Computed values

* tetragonal (P4mm) KNbO3(001) sandwiched between SrO-terminated SrMoO3(001) electrodes under short-circuit conditions, 17 cation planes thick, ending in NbO2, cubic perovskite SrMoO3 strained to fit the film, started as one domain, polarity named as it started, at the interface that the polarization points toward: r²SCAN+rVV10 (remark: not checked against measurements; the film split into two opposed domains, so its polarization and field are only means) 2D density of Nb(film)···Sr(electrode) close contacts 25.4 per nm², minimum distance between Nb in the film and Sr in the electrode 3.47 angstrom, interatomic distance averaged over Nb(film)···Sr(electrode) contacts 3.47 angstrom, 2D density of K(film)···Sr(electrode) close contacts 6.3 per nm², minimum distance between K in the film and Sr in the electrode 4.05 angstrom, interatomic distance averaged over K(film)···Sr(electrode) contacts 4.05 angstrom